Calculated properties

Formula; Symmetry; System; Method; Remark; Hole mass (harmonic mean over directions) [m_e]
ScBiS3; R3c; -2% isotropic strain within the (0001) plane; vdW-DF2; -; 1.009
K2ScTlF6; R3; -; DFT (PBEsol); -; 3.417
GaAl5P4As2; Cm; -1% biaxial strain in the (001) plane; r²SCAN+rVV10; -; 0.383
C3H9ClSi; P2_1/m; P = 2 GPa; DFT (LDA); doubtful; 1.587